First-principles data

With r²SCAN, we obtain for monoclinic Ti₂CuAl (space group P2₁/m) (-2.4% uniaxial strain along [100]) a maximum first-shell bond length around copper of 2.916 Å and an average Poisson strain of 0.739 %.

Calculations on monoclinic Pd₃Cu₇ (space group C2/m) (-2.4% uniaxial strain along [001]) with r²SCAN yield a maximum first-shell bond length around copper of 2.681 Å and an average Poisson strain of 0.780 %.

Calculations on orthorhombic Na₂CuSbS₄ (space group Amm2) with r²SCAN yield a maximum first-shell bond length around copper of 2.439 Å.

With r²SCAN, we obtain for monoclinic In₂Cu₂Hf₂Se₅S (space group Pm) (-3% uniaxial strain along [100]) a maximum first-shell bond length around copper of 2.697 Å and an average Poisson strain of 1.156 %.

Calculations on orthorhombic CuC₂N₃ (copper(I) dicyanamide) (space group Pnma) with r²SCAN yield a maximum first-shell bond length around copper of 1.814 Å.

Calculations on NiAgCu12Ge2 (space group Imm2) (-3.6% biaxial strain in the (001) plane) with r²SCAN yield a maximum first-shell bond length around copper of 2.744 Å and an out-of-plane strain normal to (001) of 4.282 %.

Calculations on orthorhombic Zr₂MnCu (space group Immm) (-1.5% biaxial strain in the (001) plane) with r²SCAN yield a maximum first-shell bond length around copper of 3.239 Å and an out-of-plane strain normal to (001) of 1.648 %.

Calculations on monoclinic NaCuMnSe₂ (space group Cm) (+0.8% biaxial strain in the (001) plane) with r²SCAN yield a maximum first-shell bond length around copper of 2.934 Å and an out-of-plane strain normal to (001) of -0.568 %.

With r²SCAN, we obtain for cupric molybdate-III a maximum first-shell bond length around copper of 1.977 Å.

Calculations on monoclinic Rh₃PtCu₄ (space group P2/m) (at 8 GPa) with r²SCAN yield a maximum first-shell bond length around copper of 2.671 Å and a volume strain ε_V of -3.386 %.

With r²SCAN, we obtain for orthorhombic TiNiCu₄Al₂ (space group Pmmm) a maximum first-shell bond length around copper of 2.781 Å.

Calculations on Cu2GeS3 (space group Imm2) (+1% biaxial strain in the (001) plane) with r²SCAN yield a maximum first-shell bond length around copper of 2.313 Å.

With r²SCAN, we obtain for monoclinic Ru₆CuRhAl₁₆ (space group C2/m) (+1% biaxial strain in the (001) plane) a maximum first-shell bond length around copper of 3.201 Å and an out-of-plane strain normal to (001) of -0.890 %.

With r²SCAN, we obtain for orthorhombic Au₇AgCuSn₃ (space group Imm2) (+2.4% uniaxial strain along [010]) a maximum first-shell bond length around copper of 3.011 Å and an average Poisson strain of -0.955 %.

Calculations on orthorhombic La₃Cu (space group Pnma) with r²SCAN yield a maximum first-shell bond length around copper of 3.056 Å.

Calculations on orthorhombic Co₂Ni₂Cu₃ (space group Imm2) with r²SCAN yield a maximum first-shell bond length around copper of 2.531 Å.